| crystal | symmetry | method | mean electron mass [electron masses] |
|---|---|---|---|
| Ac2O2(CN2) | P-3m1 | r²SCAN | 0.55 |
| C15H16N2O6 | P2_1 | r2SCAN+rVV10 | 19.00 |
| Rb3CmV2O8 | P-3m1 | r²SCAN | 2.00 |
| lithium dysprosium hafnium sulfide Li2Dy2HfS6 | C2/m | r²SCAN | 0.57 |